r²SCAN run on AuLiH2S2 (space group Pm) finished: harmonic average of the effective mass of holes over crystal directions = 0.459 m_e
PBEsol+D3 run on PF3 (space group Ama2), -1.5% biaxial strain in the (100) plane (remark: doubtful) finished: harmonic average of the effective mass of holes over crystal directions = 5.804 m_e
PBEsol run on BiCu2LaO2Te2 (space group Cm) (remark: doubtful: it relaxed to a cell whose proportions differ from the given one's by over 8%) finished: harmonic average of the effective mass of holes over crystal directions = 0.495 m_e, energy difference ΔE with respect to the P4mm ordered configuration = -4.985 meV/atom
PBEsol run on AlLaGeN2O2 (space group P3m1) finished: harmonic average of the effective mass of holes over crystal directions = 1.390 m_e
GLLB-SC run on zinc-blende MgSe (space group F-43m), +2.25% shear strain between [001] and [110] finished: harmonic average of the effective mass of holes over crystal directions = 0.631 m_e
AM05 run on Al3Sc2P3S3 (space group Pmm2) (remark: doubtful) finished: harmonic average of the effective mass of holes over crystal directions = 1.431 m_e
r²SCAN run on CuAgIn2S3Te (space group Cm) (remark: doubtful: the gap is so narrow that the bands may be inverted) finished: harmonic average of the effective mass of holes over crystal directions = 0.170 m_e
r²SCAN run on In2Si2O7 (space group P21/m), -0.75% uniaxial strain parallel to [100] (remark: doubtful) finished: harmonic average of the effective mass of holes over crystal directions = 3.691 m_e
PBEsol run on HgPbCs2Cl6 (space group Fm-3m), -2.4% uniaxial strain parallel to [111] finished: harmonic average of the effective mass of holes over crystal directions = 0.445 m_e, strain-induced change in total energy = 1.243 meV/atom, uniaxial stress σ (positive in tension) = -0.463 GPa
PBEsol run on BaTiO3 (space group Amm2) (remark: doubtful) finished: harmonic average of the effective mass of holes over crystal directions = 1.193 m_e
SOGGA run on RbAsI4O12 (space group C2) (remark: doubtful) finished: harmonic average of the effective mass of holes over crystal directions = 4.568 m_e
TASK run on Ag2SrSiO3Se (space group P1) finished: harmonic average of the effective mass of holes over crystal directions = 0.996 m_e